DFT results

transition-state theory on r2SCAN+rVV10 run on TiSi2O6 (amorphous), one He atom (remark: not checked against measurements; a learned potential made the glass; uncertain by an order of magnitude or more; a real film may be far more permeable) finished: log10 permeability in mol/(m s Pa) at 25 °C (dilute-gas limit, median of 5 cells) = -17.8, log10 permeability in mol/(m s Pa) at 200 °C (dilute-gas limit, median of 5 cells) = -16.1, log10 permeability in mol/(m s Pa) at 400 °C (dilute-gas limit, median of 5 cells) = -15.1, log10 permeability in mol/(m s Pa) at 900 °C (dilute-gas limit, median of 5 cells) = -14.2
transition-state theory on r2SCAN+rVV10 run on amorphous GeO2, one H2O molecule (remark: not checked against measurements; a learned potential made the glass; may hold only below about 10^-1 Pa; uncertain by an order of magnitude or more; a real film may be far more permeable; in some cells what the saddle joins is unconfirmed, or one of the path's saddles is unconfirmed, so the barrier may be too low, or a lower path may be missing, or the gas only turns or shifts at the saddle) finished: log10 permeability in mol/(m s Pa) at 25 °C (dilute-gas limit, median of 5 cells) = -13.5
transition-state theory on r2SCAN+rVV10 run on amorphous MgSiO3, one Ne atom, at one cell's bottleneck, in a ring of 3 Mg, 3 Si and 6 O atoms, centred 1.63 Å from the nearest atom of the undisturbed glass, closest contact Ne to O 2.33 Å (remark: not checked against measurements; a learned potential made the glass; bonds of the glass change; uncertain by an order of magnitude or more; a real film may be far more permeable) finished: log10 permeability coefficient (mol m⁻¹ s⁻¹ Pa⁻¹) for that cell at 25 °C, dilute gas = -41.6, log10 permeability coefficient (mol m⁻¹ s⁻¹ Pa⁻¹) for that cell at 200 °C, dilute gas = -31.3, log10 permeability coefficient (mol m⁻¹ s⁻¹ Pa⁻¹) for that cell at 400 °C, dilute gas = -26.1, log10 permeability coefficient (mol m⁻¹ s⁻¹ Pa⁻¹) for that cell at 900 °C, dilute gas = -20.8
transition-state theory on r2SCAN+rVV10 run on BSG oxide with a 4:15 B-to-Si atomic ratio (simulation cell Si30B8O72), one N2 molecule, at one cell's bottleneck, in a ring of 9 Si, 1 B and 10 O atoms, centred 1.98 Å from the nearest atom of the undisturbed glass, closest contact N to B 2.50 Å (remark: not checked against measurements; the glass is a bond-switching model; may hold only below about 10^5 Pa; uncertain by an order of magnitude or more; a real film may be far more permeable) finished: log10 permeability coefficient (mol m⁻¹ s⁻¹ Pa⁻¹) for that cell at 25 °C, dilute gas = -26.4